surface-bound SiCl2F on IrSi (011) in the b < a < c axis setting, Si-terminated was studied in rev-vdW-DF2 (remark: some starts fell apart, so it may be short-lived), where its d_min(Si–Ir), adsorbate Si to surface Ir equals 2.28 Å, its d_min(Cl–Si), adsorbate Cl to surface Si equals 2.40 Å, its length of the F–Si bond in the adsorbed state equals 1.61 Å and its longest Si-Cl bond length in the adsorbate equals 2.29 Å.

Within rev-vdW-DF2, SiH3 on Ir(111) in the presence of preadsorbed acac (3.1 ligands/nm²) (1.61 nm² cell, acac: acetylacetonate) (remark: a bond is so stretched that an adsorbate may be little more than its pieces; the layer rearranges into a higher form than its reference, and a lower one may exist; the layer has a lower arrangement that the search missed; the search may have missed a lower arrangement of the layer) is found to have a d_min(Si–Ir), adsorbate Si to surface Ir of 2.27 Å, a d_min(H–Ir), adsorbate H to surface Ir of 1.62 Å and a longest Si-H bond length in the adsorbate of 1.90 Å.

Within r2SCAN+rVV10, SiH4/IrO2(110), clean surface (non-dissociative adsorption, θ = 0.83 nm⁻²) (remark: the thin slab distorts; at best metastable, as a reacted form is lower in r2SCAN+rVV10) is found to have a d_min(Si_ads-Ir_surf) of 2.55 Å, a d_min(H_ads-Ir_surf) of 1.62 Å and a maximum adsorption-induced Si–H bond length change of 0.225 Å.